First-principles data

Crystal  Space group  Case  Method  HSE06 generalized Kohn–Sham gap underlying the G₀W₀ calculation [eV]
Cr(BF4)F  C2/c  -  DFT (HSE06)  4.16
In3VO6  R-3  -  DFT (HSE06)  1.54
Mg2VO3  C2/m  start: HSE06  DFT (HSE06)  3.37
Mn5O8  C2/m  -  DFT (HSE06)  2.47